Computed values

Calculations on the gas-phase ion-pair formation e⁻ + W(CO)5(NH3) → W(CO)4(NH3)⁻ + CO⁺ + e⁻ with ωB97M-V//ωB97X-D3(BJ) (remark: not checked against measurements) yield a thermochemical threshold energy at 0 K of 14.75 eV.
Calculations on the gas-phase reaction Ir(hfac)(CO)2 → Ir(hfac)(CO) + CO (hfac: hexafluoroacetylacetonato) with a collision-limit estimate on ωB97M(2)//PBE0-D3(BJ) (remark: not checked against measurements) yield a log10 of an upper bound on the high-pressure rate constant in s⁻¹ (200 °C) of -13.9, a log10 of an upper bound on the high-pressure rate constant in s⁻¹ (300 °C) of -8.2 and a log10 of an upper bound on the high-pressure rate constant in s⁻¹ (400 °C) of -4.3.
Calculations on H2SO4-assisted hydrolysis of the Si–O bond in the SiO2 cluster model SiF3-OSiH3 in aqueous solution (3 further explicit waters, etchant at 1 mol/L, its parts already together, associative path) with r2SCAN-D4/SMD//B3LYP-D4 (remark: this method missed its lab check; no saddle was found, so a constrained structure stands in for it) yield a Gibbs energy of the fourth transition state relative to the separated reactants (Si-O breaks, 25 °C) of 41.4 kJ/mol.
With rev-vdW-DF2//r2SCAN+rVV10, we obtain for the reaction O-[C4H12NSi]* + Hf(NMe2)4 → O-Hf(NMe2)3* + [C4H12NSi]NMe2 (Hf(NMe2)4 = tetrakis(dimethylamido)hafnium) at a full inhibitor layer of bis(dimethylamino)dimethylsilane (bound by SiMe2(NMe2)2 + H* → SiC4H12N* + C2H7N; 1.8 per nm²) on amorphous Al2O3 with 7.2 OH per nm² (1.11 nm² cell) (remark: not checked against measurements; from a constrained structure, not a true saddle; one patch of a glass that a learned potential made; the slab has a lower form) a transition-state energy (relative to the separated reactants) of 1.72 eV and an activation barrier (from the adsorbed state) of 2.27 eV.
With r2SCAN+rVV10, we obtain for an SnS-type monolayer of GeS (in a form with the polar displacement along the diagonal, on its own relaxed lattice) (remark: not checked against measurements) an energy relative to the polar form of 166.40 meV per 4-atom cell.
With RPBE//r2SCAN+rVV10, we obtain for trichloro(cyclopentadienyl)hafnium adsorbed on clean (111) surface of platinum (1.07 nm² cell) (remark: not checked against measurements; its electronic state is in doubt) a molecular adsorption energy (negative if bound) of 0.63 eV.
With optB88-vdW//r2SCAN+rVV10, we obtain for the reaction N-H* + HfCp(NMe2)3 → N-Hf(C5H5)(NMe2)2* + HNMe2 (HfCp(NMe2)3 = (cyclopentadienyl)tris(dimethylamido)hafnium) at a full inhibitor layer of methanesulfonic acid (bound by MeSO3H + NH2* → CH3SO3* + NH3; 3.4 per nm²), less one molecule per cell, on amorphous Si3N4 with 4.3 NH2 and 4.3 NH per nm² (1.16 nm² cell) (remark: not checked against measurements; its edge-sharing tetrahedra may be unusually reactive; one patch of a glass that a learned potential made; the slab has a lower form) a reaction energy (from the separated reactants to the separated products) of 0.21 eV.
Calculations on aluminum at the zinc position neighboring an oxygen interstitial in monoclinic InGaZnO4 (P2/m) (Ga and Zn ordered in rows, charge +1, C1 symmetry, local vibrational mode: the 4th highest of 4, mostly of atoms other than the defect's O and Al) with DFT (r2SCAN) (remark: its lab check passed, but had no case like this; may lie within the host's longitudinal optical band) yield a harmonic wavenumber of 706 cm-1.